crystal  theory  remark  result
Bi(0001) on KMgF3(110) (cubic perovskite structure)  r2SCAN+rVV10 with HSE06 band edges  -  electron barrier 3.81 eV
PtSi(101)/GeF2(011) stack  r2SCAN+rVV10 with HSE06 band edges  this method failed a lab check: a barrier's change between two metals on one substrate  electron barrier 2.70 eV; hole barrier 2.44 eV
Ti2AlC(0001)/InP(110) stack, coincidence cell 3  r2SCAN+rVV10 with HSE06 band edges  this method failed a lab check: a barrier's change between two metals on one substrate  electron barrier 0.135 eV; hole barrier 1.25 eV
InGaAs2(001) with a Ho overlayer  r2SCAN with HSE06 band edges  this method failed a lab check: a barrier's change between two contacts on one III–V crystal; this method failed a lab check: a barrier's change between two nitrides or other such compounds on Si or Ge; 4f levels left out  electron barrier -0.492 eV; hole barrier 1.01 eV
I4/m Ti5Se4(110) on P21/c ZrO2(11-1)  r2SCAN+rVV10 with HSE06 band edges  this method failed a lab check: a barrier's change between two metals on one substrate  electron barrier 0.795 eV; hole barrier 4.41 eV
Mg(0001)/GaF3(0001) stack, coincidence cell 2  r2SCAN+rVV10 with HSE06 band edges  this method failed a lab check: a barrier's change between two metals on one substrate  electron barrier 0.327 eV; hole barrier 7.44 eV
ZrB2(11-20)/CaPdF6(01-12) stack  r2SCAN+rVV10 with HSE06 band edges  this method failed a lab check: a barrier's change between two metals on one substrate  electron barrier 0.796 eV; hole barrier 3.64 eV
AlGaSb2(110) with a Be overlayer  r2SCAN with HSE06 band edges  this method failed a lab check: a barrier's change between two contacts on one III–V crystal; this method failed a lab check: a barrier's change between two nitrides or other such compounds on Si or Ge  electron barrier 0.248 eV; hole barrier 0.600 eV
GaSb(001) with an Er overlayer  r2SCAN with HSE06 band edges  this method failed a lab check: a barrier's change between two contacts on one III–V crystal; this method failed a lab check: a barrier's change between two nitrides or other such compounds on Si or Ge; 4f levels left out  electron barrier 0.0991 eV; hole barrier 0.438 eV
Sb(0001)/CaAl4O7(110) stack, coincidence cell 2  r2SCAN+rVV10 with HSE06 band edges  this method failed a lab check: a barrier's change between two metals on one substrate  electron barrier 2.37 eV; hole barrier 3.51 eV
Al(100)/CsICl2(12-32) stack  r2SCAN+rVV10 with HSE06 band edges  this method failed a lab check: a barrier's change between two metals on one substrate  electron barrier 0.664 eV; hole barrier 2.54 eV
Pd(110)/TlErS2(0001) stack  r2SCAN+rVV10 with HSE06 band edges  this method failed a lab check: a barrier's change between two metals on one substrate; 4f levels left out  electron barrier 1.27 eV; hole barrier 0.546 eV
Ti2AlC(0001)/BeS(100) stack  r2SCAN+rVV10 with HSE06 band edges  this method failed a lab check: a barrier's change between two metals on one substrate  electron barrier 1.41 eV; hole barrier 2.67 eV
Ta2Ni(211)/InSb(110) stack  r2SCAN+rVV10 with HSE06 band edges  this method failed a lab check: a barrier's change between two metals on one substrate  electron barrier -0.240 eV; hole barrier 0.329 eV
ZrS(001)/SrO(100) stack  r2SCAN+rVV10 with HSE06 band edges  this method failed a lab check: a barrier's change between two metals on one substrate  electron barrier 1.85 eV; hole barrier 2.93 eV
HfTe2(0001)/SrZn2P2(0001) stack  r2SCAN+rVV10 with HSE06 band edges  this method failed a lab check: a barrier's change between two metals on one substrate  electron barrier 1.39 eV; hole barrier 0.0579 eV
Al(100)/LiC(011) stack, coincidence cell 4  r2SCAN+rVV10 with HSE06 band edges  this method failed a lab check: a barrier's change between two metals on one substrate  electron barrier 0.834 eV; hole barrier 3.81 eV
Al(100)/TaRuSb(100) stack  r2SCAN+rVV10 with HSE06 band edges  this method failed a lab check: a barrier's change between two metals on one substrate  electron barrier 0.375 eV; hole barrier 0.871 eV
Fm-3m TaC(100) on Pnma Sb2S3(100)  r2SCAN+rVV10 with HSE06 band edges  this method failed a lab check: a barrier's change between two metals on one substrate  electron barrier 0.226 eV; hole barrier 1.56 eV
YRh2(100)/CaMoO4(001) stack  r2SCAN+rVV10 with HSE06 band edges  this method failed a lab check: a barrier's change between two metals on one substrate  electron barrier 0.674 eV; hole barrier 4.15 eV
amorphous Be0.8Zr0.2O1.2 on GaN  r2SCAN with hybrid band edges  a learned potential made the glass; this method failed a lab check: barrier for electrons  electron barrier 2.44 eV
V3Sb(110)/AlAs(110) stack  r2SCAN+rVV10 with HSE06 band edges  this method failed a lab check: a barrier's change between two metals on one substrate  electron barrier 0.730 eV; hole barrier 1.25 eV
Zr5Ge3(0001)/CaIn2P2(0001) stack  r2SCAN+rVV10 with HSE06 band edges  this method failed a lab check: a barrier's change between two metals on one substrate  electron barrier 1.00 eV; hole barrier 0.137 eV
SiGe(110) with a Tb overlayer  r2SCAN with HSE06 band edges  4f levels left out  electron barrier 0.545 eV; hole barrier 0.489 eV
PtCoO2(01-12)/CdSnP2(100) stack  r2SCAN+rVV10 with HSE06 band edges  this method failed a lab check: a barrier's change between two metals on one substrate  electron barrier 0.425 eV; hole barrier 0.774 eV
hexagonal YSi2(10-11)/Ba2SnO4(001) stack, coincidence cell 2  r2SCAN+rVV10 with HSE06 band edges  this method failed a lab check: a barrier's change between two metals on one substrate  electron barrier 0.831 eV; hole barrier 3.59 eV
NiSi2(110)/Sr2GeSe4(100) stack  r2SCAN+rVV10 with HSE06 band edges  this method failed a lab check: a barrier's change between two metals on one substrate  electron barrier 0.849 eV; hole barrier 1.78 eV
HfW2(110)/Cs2ZrCl6(110) stack  r2SCAN+rVV10 with HSE06 band edges  this method failed a lab check: a barrier's change between two metals on one substrate  electron barrier 0.403 eV; hole barrier 4.52 eV
FeNi3(100)/KAlF4(001) stack  r2SCAN+rVV10 with HSE06 band edges  this method failed a lab check: a barrier's change between two metals on one substrate  electron barrier 6.00 eV; hole barrier 3.70 eV
Cu3Au(111)/ML InSe contact  r2SCAN+rVV10 with HSE06 band edges  this method failed a lab check: a barrier's change between two contacts, against spectra  electron barrier 0.288 eV; hole barrier 2.12 eV
FeAl3Si2(001)/tetragonal GeO2(100) stack, coincidence cell 2  r2SCAN+rVV10 with HSE06 band edges  this method failed a lab check: a barrier's change between two metals on one substrate  electron barrier -0.224 eV; hole barrier 3.97 eV
BAs(001) with an Ir overlayer  r2SCAN with HSE06 band edges  this method failed a lab check: a barrier's change between two contacts on one III–V crystal; this method failed a lab check: a barrier's change between two nitrides or other such compounds on Si or Ge  electron barrier 1.24 eV; hole barrier 0.523 eV